DFT results

AlGa3O12Sc4 in #146 by GGA-PBE (remark: doubtful: it includes the strain energy of another functional's geometry) -> energy of mixing from ScGaO3 and ScAlO3 in the R32 structure 0.178 meV/atom